r2SCAN run on BeSnP2 (space group P3m1) finished: density = 4.27 g/cm³, energy above competing phases = 315 meV/atom, cohesive energy = 3.44 eV/atom, states at Fermi level = 0.26 per eV per atom
r2SCAN run on AgZn2Al (space group R3m) finished: computed band gap = 0.00 eV
r2SCAN run on Fe8OsAl6Si9 (space group P-1) finished: bulk modulus = 169 GPa
r2SCAN run on KBa2Nb4O12 (space group I4/mmm) finished: spin polarisation of the current, negative for the minority spin = 0.00 %, lowest plasma frequency of any direction = 2.74 eV, highest plasma frequency of any direction = 2.87 eV, resistivity times mean free path = 32.4 10⁻¹⁶ Ω m², resistivity times mean free path, along the best axis = 31.5 10⁻¹⁶ Ω m², resistivity times mean free path, along the worst axis = 32.8 10⁻¹⁶ Ω m²
Boltzmann equation in PET-MAD, on a structure that the potential relaxed and DFT didn't run on LiAlSn3O8 (space group P63mc), temperature: 300 finished: share of the lattice thermal conductivity that is tunnelling between modes at 300 K by the Boltzmann equation in a learned potential = 4.01 %, share of the heat-carrying phonons' scattering that is by four-phonon collisions at 300 K by the Boltzmann equation in a learned potential = 3.2 %, free path beyond which half of the heat is carried at 300 K by the Boltzmann equation in a learned potential = 52.9 nm, lattice thermal conductivity along a at 300 K by the Boltzmann equation in a learned potential = 9.52 W/(m K), lattice thermal conductivity along b at 300 K by the Boltzmann equation in a learned potential = 9.52 W/(m K), lattice thermal conductivity along c at 300 K by the Boltzmann equation in a learned potential = 6.66 W/(m K)
r2SCAN run on Nd3Au3As4 (space group I-43d) finished: volume = 22.8 Å³ per atom
LDA run on ScTiH3 (space group P4/nmm) finished: density = 3.59 g/cm³, energy above competing phases = 61 meV/atom, states at Fermi level = 0.37 per eV per atom
r2SCAN run on Cu3AsS4 (space group Pmn21) finished: shear modulus = 37 GPa, Young's modulus = 96 GPa [experimental value: Cu3AsS4 (phase not stated): shear modulus 47.5 GPa (298 K, ultrasound), Young's modulus 132 GPa (298 K)]
r2SCAN run on Ti2B2N (space group R-3m), spin-orbit: if heavy finished: resistivity at 300 K of a square wire 8 nm wide in r2SCAN, with any correction for spin-orbit coupling = 22.0 μΩ cm
r2SCAN run on Th3P4 (space group I-43d) finished: bulk modulus = 111 GPa [experimental value: bulk modulus 126 GPa]
Boltzmann equation in PET-MAD, on a structure that the potential relaxed and DFT didn't run on WO2 (space group P212121), temperature: 300, grain: 50 finished: share of the lattice thermal conductivity that is tunnelling between modes at 300 K by the Boltzmann equation in a learned potential = 2.21 %, share of the heat-carrying phonons' scattering that is by four-phonon collisions at 300 K by the Boltzmann equation in a learned potential = 1.4 %, free path beyond which half of the heat is carried at 300 K by the Boltzmann equation in a learned potential = 132.5 nm, lattice thermal conductivity along a at 300 K by the Boltzmann equation in a learned potential = 19.18 W/(m K), lattice thermal conductivity along b at 300 K by the Boltzmann equation in a learned potential = 18.63 W/(m K), lattice thermal conductivity along c at 300 K by the Boltzmann equation in a learned potential = 16.30 W/(m K)
the Bethe-Salpeter equation (on r2SCAN's bands) run on Y3InO4Br2 (space group P4/mmm), gap: G0W0 finished: binding energy of the lowest singlet exciton by the Bethe-Salpeter equation = 0.228 eV, separation of the lowest singlet from the first that isn't dark = 228 meV, height of the lowest singlet exciton above the lowest triplet = 0.200 meV